Simulation summary

Al3Sc (Pm-3m), L12 structure, in tension along [110], other stresses relaxed / DFT-r2SCAN / distance between the Al-Sc neighbours that the load stretches most (at 12.5% tensile strain) 3.248 Å / distance between the Al-Sc neighbours that the load stretches most (at 15% tensile strain) 3.320 Å / distance between the Al-Sc neighbours that the load stretches most (at 17.5% tensile strain) 3.392 Å / distance between the Al-Sc neighbours that the load stretches most (at 20% tensile strain) 3.464 Å / distance between the Al-Sc neighbours that the load stretches most (at 22.5% tensile strain) 3.537 Å
bare In0.5Ga0.5As(110), etch step HBr(g) → Br (on 1 Ga) + H (on 1 As) (HBr splitting its H-Br bond, starting over Ga and As), 1.46 nm² cell / r2SCAN+rVV10 (remark: not checked against measurements; the alloy is an ordered stand-in) / adsorption energy before reaction (negative if bound) -0.39 eV / reaction energy (from the separated reactants to the product) -1.28 eV / energy of the same dissociation (from the separated reactants to its lowest product found, which may be bonded otherwise than in the equation) -1.47 eV
perovskite SrTiO3 with 1 N for O and 1 F for O in 8 formula units, lowest arrangement found, stress-free, space group P1, pseudocubic axes a ≤ b ≤ c / DFT-PBEsol (remark: the same calculation in r2SCAN+rVV10 missed its lab check; functionals disagree on how polar it is; the cell is polar, so this may be a frozen ferroelectric's response; its symmetry isn't settled; omits the quantum motion that keeps real SrTiO3 non-polar) / soft-mode frequency along a 20 cm-1 / soft-mode frequency along b 91 cm-1 / soft-mode frequency along c 35 cm-1 / soft-mode share of the ionic permittivity along a 0.52 / soft-mode share of the ionic permittivity along b 0.49 / soft-mode share of the ionic permittivity along c 0.17
NH₂ adsorbed on an isolated graphene sheet, coverage 0.77 × 10¹⁴ cm⁻², molecular state / RPBE-D3//r2SCAN+rVV10 (remark: not checked against measurements) / adsorption energy (negative if bound) -0.17 eV
aqueous species Zn(C₂H₃N₃)(H₂O)₅²⁺, octahedral, singlet, ligand bound by 1 ring N, protonated at ring N; ligand, in any protonation state: 1,2,3-triazole / B3LYP-D4/C-PCM with no outer waters / highest harmonic wavenumber 3826 cm-1
Pca2_1 Hf₀.₅Zr₀.₅O₂ (111) slab in vacuum (3 cation layers), clean slab, c as the polar axis, Hf layers alternating with Zr layers / r2SCAN+rVV10 (remark: not checked against measurements) / polar displacement in the film's middle as a share of the bulk's (along the bulk's direction) 72 % / polar displacement of the cations relative to the anions in the film's middle (in-plane magnitude) 0.214 Å / polar displacement of the cations relative to the anions in the film's middle (toward the positive face) 0.053 Å
WSi₂ (I4/mmm), C11b structure, equibiaxial tension in the (001) plane, out-of-plane stress relaxed / DFT-r2SCAN / distance between the Si-Si neighbours that the load stretches most (at 10% biaxial strain) 2.824 Å / distance between the Si-Si neighbours that the load stretches most (at 12% biaxial strain) 2.864 Å
NH₂/NH-terminated amorphous Si₃N₄ (4.3 NH₂/nm², 4.3 NH/nm²), (2,4-dimethylpentadienyl)(ethylcyclopentadienyl)ruthenium adsorbed on a full inhibitor layer of acetylacetone (enol) (bound by Hacac + NH2* → C5H7O2* + NH3; 3.4 per nm²), 1.16 nm² surface unit cell / transition-state theory on rev-vdW-DF2//r2SCAN+rVV10 (remark: not checked against measurements; one patch of a glass that a learned potential made; the slab has a lower form; with estimated vibrations) / log10 of the rate constant of molecular desorption in s⁻¹ (150 °C) 12.4
low-density a-InGaZnO₄ model with ρ = 5.53 g·cm⁻³, In atom (bonded to 5 O; 3.73 Å from the defect) at interstitial H (charge -1; as H on metal; nearest metals Zn at 1.6 Å, Zn at 1.7 Å, Zn at 2.5 Å, Zn at 2.9 Å and Zn at 3.1 Å) / DFT-r2SCAN (remark: not checked against measurements; a learned potential made the glass; usually not the lowest form at this charge; includes a lasting rearrangement of the glass; without the cell's charged background, about 0.2 eV higher per unit of positive charge; with the core hole its sign may differ) / initial-state In 1s binding-energy shift (relative to its element's mean in the defect-free film) -0.45 eV / initial-state In 1s binding-energy shift (relative to the same atom without the defect) -0.02 eV
amorphous 3:1:2 indium-gallium-zinc oxide, O atom (neighbours Zn at 1.83 Å (which has 3 O), In at 2.09 Å (5 O), In at 2.11 Å (6 O); 2.98 Å from the defect) at an O vacancy (charge +2; the missing O was bonded to 2 In and 2 Zn; nearest metals Zn at 1.9 Å, In at 2.2 Å, In at 2.3 Å, Zn at 2.5 Å and In at 3.6 Å), convolved with a 1 eV broadening function, energies calibrated on the observed peak of ZnO / LAK with a full core hole on r2SCAN geometries (remark: not checked against measurements; a learned potential made the glass) / peak cross-section of the O K-edge absorption (1st of 5 peaks) 1.11 Mb / peak cross-section of the O K-edge absorption (2nd of 5 peaks) 0.50 Mb / peak cross-section of the O K-edge absorption (3rd of 5 peaks) 0.52 Mb / peak cross-section of the O K-edge absorption (4th of 5 peaks) 0.45 Mb / peak cross-section of the O K-edge absorption (5th of 5 peaks) 0.44 Mb
amorphous Al2O3 with 7.2 OH per nm², reaction C4H11O3Si* + H* → C4H10 + H2O3Si* at a full inhibitor layer of butyltrihydroxysilane (bound by Si(nBu)(OH)3 + OH* → SiC4H11O3* + H2O; 3.6 per nm²), 1.11 nm² cell / transition-state theory on r2SCAN+rVV10 (remark: this method missed its lab check on layers' densities and losses; one patch of a glass that a learned potential made; the slab has a lower form) / Arrhenius activation energy of desorption of the gaseous product (250 °C) 0.27 eV / log10 of the prefactor of desorption of the gaseous product in s⁻¹ (250 °C) 15.4 / log10 of the rate constant of desorption of the gaseous product in s⁻¹ (250 °C) 12.8
interstitial Ir in a-SiCN:H with 39 at.% H, averaged over the lowest-energy site in each cell / r2SCAN+rVV10 on r2SCAN geometries (remark: not checked against measurements; the glass is a bond-switching model; inside a band) / transition level above valence band (+3/+1) -0.46 eV
aqueous cleavage of the Si-O bond of Si-OH at a corner of the cube Si8O12, whose other corners bear H (a cluster model of SiO2) by HF2⁻, 3 additional explicit H₂O, etchant at 1 mol L⁻¹, associative reaction path / r2SCAN-D4/SMD//B3LYP-D4 (remark: this method missed its lab check) / Gibbs energy of the reactant complex relative to the separated reactants (25 °C) 13.2 kJ/mol / Gibbs energy of the intermediate relative to the separated reactants (adduct, 25 °C) 2.7 kJ/mol / Gibbs energy of the second transition state relative to the separated reactants (Si-O breaks, 25 °C) 52.9 kJ/mol / Gibbs energy of the product complex relative to the separated reactants (25 °C) -27.3 kJ/mol
bilayer of α-In2Se3-type Ga2Se3 (fourfold side up) on α-In2Se3-type Ga2Se3 (fourfold side down) in AbBcA BcAaB stacking, stacking written from the bottom layer up, anion sites capitalized / DFT (LDA) (remark: not checked against measurements) / interlayer spacing between the facing atomic planes 2.901 Å / interlayer shear mode of rigid layers 16.1 cm-1 / interlayer breathing mode of rigid layers 23.3 cm-1
bare Ru(0001) slab, reaction Hf(NMe2)4 → Hf(NMe2)3* + NMe2* (Hf(NMe2)4 = tetrakis(dimethylamido)hafnium) at a full inhibitor layer of butylphosphonic acid (bound by BuPO3H2 → PC4H10O3* + ½ H2; 5.7 per nm²), less one molecule per cell,, 1.57 nm² slab cell, gas phase at 10 Pa / transition-state theory on rev-vdW-DF2//r2SCAN+rVV10 (remark: not checked against measurements; a surface atom is drawn up, over an unknown barrier; from a constrained structure, not a true saddle; the final products' energy is unknown; the reference layer relaxed to a lower form; with estimated vibrations) / log10 of the net rate per site in s⁻¹, ignoring competing reactions (150 °C) -80.8 / log10 of the net rate per site in s⁻¹, ignoring competing reactions (250 °C) -66.6 / log10 of the net rate per site in s⁻¹, ignoring competing reactions (350 °C) -57.0
HCO* ⟶ CO* + H* at the Si-terminated (011) facet of PtSi (lattice constants b < a < c) / optB88-vdW//rev-vdW-DF2 (remark: not checked against measurements) / reaction energy (each species adsorbed separately) -0.05 eV